DFT results

formula & theory & remark & inter-site SD of the energy change on going from the hydride to a hydroxyl beside two trapped electrons at net charge -1 [eV] \\
\hline
hydrogen interstitial (H_i) in amorphous In-Zn oxide with In:Zn = 1:3 & r²SCAN & a learned potential made the glass; not checked against measurements; some of its traps are shallow in r2SCAN, and may ionise in a larger cell & 0.44 \\
interstitial H in amorphous In-Zn oxide (In:Zn = 5:1) & HSE & a learned potential made the glass; not checked against measurements; some of its traps are shallow in r2SCAN, and may ionise in a larger cell & 0.38 \\
hydrogen interstitial defect in amorphous In-Ga-Zn oxide of metal composition In:Ga:Zn = 1:4:1 & HISS & a learned potential made the glass; not checked against measurements; some of its traps are shallow in r2SCAN, and may ionise in a larger cell & 0.59 \\
hydrogen interstitial defect in amorphous In-Ga-Zn oxide of metal composition In:Ga:Zn = 2:2:1 & HISS & a learned potential made the glass; not checked against measurements; some of its traps are shallow in r2SCAN, and may ionise in a larger cell & 0.41 \\
interstitial H in amorphous In-Zn oxide (In:Zn = 1:2) & DD-PBE0 & a learned potential made the glass; not checked against measurements; some of its traps are shallow in r2SCAN, and may ionise in a larger cell & 0.50 \\
hydrogen interstitial defect in amorphous In-Ga-Zn oxide of metal composition In:Ga:Zn = 4:2:3 & DD-PBE0 & a learned potential made the glass; not checked against measurements; some of its traps are shallow in r2SCAN, and may ionise in a larger cell & 0.37 \\
interstitial H in non-crystalline Ga$_{2}$O$_{3}$ & HSE & a learned potential made the glass; not checked against measurements; some of its traps are shallow in r2SCAN, and may ionise in a larger cell & 0.45 \\
hydrogen interstitial defect in amorphous In-Ga-Zn oxide of metal composition In:Ga:Zn = 2:1:1 & DD-PBE0 & a learned potential made the glass; not checked against measurements; some of its traps are shallow in r2SCAN, and may ionise in a larger cell & 0.43 \\
interstitial H in amorphous In-Ga-Zn oxide (In:Ga:Zn = 1:3:2) & HSE & a learned potential made the glass; not checked against measurements; some of its traps are shallow in r2SCAN, and may ionise in a larger cell & 0.36 \\
hydrogen interstitial defect in amorphous In-Ga-Zn oxide of metal composition In:Ga:Zn = 1:1:2 & HSE06 (relaxed in HSE06) & a learned potential made the glass; not checked against measurements; some of its traps are shallow in r2SCAN, and may ionise in a larger cell & 0.33 \\
interstitial H in amorphous In2O3 & HSE & a learned potential made the glass; not checked against measurements; some of its traps are shallow in r2SCAN, and may ionise in a larger cell & 0.49 \\
interstitial H in amorphous InGaZnO4 & HSE & a learned potential made the glass; not checked against measurements; some of its traps are shallow in r2SCAN, and may ionise in a larger cell & 0.45 \\
hydrogen interstitial (H_i) in amorphous In-Ga oxide with In:Ga = 2:1 & DD-PBE0 & a learned potential made the glass; not checked against measurements; some of its traps are shallow in r2SCAN, and may ionise in a larger cell & 0.48 \\
interstitial H in amorphous In-Ga-Zn oxide (In:Ga:Zn = 2:1:3) & DD-PBE0 & a learned potential made the glass; not checked against measurements; some of its traps are shallow in r2SCAN, and may ionise in a larger cell & 0.46 \\
interstitial H in amorphous Ga-Zn oxide (Ga:Zn = 2:1) & DD-PBE0 & a learned potential made the glass; not checked against measurements; some of its traps are shallow in r2SCAN, and may ionise in a larger cell & 0.42 \\
hydrogen interstitial (H_i) in amorphous In-Zn oxide with In:Zn = 2:1 & HSE & a learned potential made the glass; not checked against measurements; some of its traps are shallow in r2SCAN, and may ionise in a larger cell & 0.58 \\
interstitial H in amorphous In-Ga oxide (In:Ga = 3:1) & r²SCAN & a learned potential made the glass; not checked against measurements; some of its traps are shallow in r2SCAN, and may ionise in a larger cell & 0.60 \\
hydrogen interstitial defect in amorphous In-Ga-Zn oxide of metal composition In:Ga:Zn = 1:1:4 & HSE06 (relaxed in HSE06) & a learned potential made the glass; not checked against measurements; some of its traps are shallow in r2SCAN, and may ionise in a larger cell & 0.38 \\
hydrogen interstitial defect in amorphous In-Ga-Zn oxide of metal composition In:Ga:Zn = 3:2:1 & DD-PBE0 & a learned potential made the glass; not checked against measurements; some of its traps are shallow in r2SCAN, and may ionise in a larger cell & 0.46 \\
hydrogen interstitial (H_i) in amorphous Ga-Zn oxide with Ga:Zn = 5:1 & HSE & a learned potential made the glass; not checked against measurements; some of its traps are shallow in r2SCAN, and may ionise in a larger cell & 0.32 \\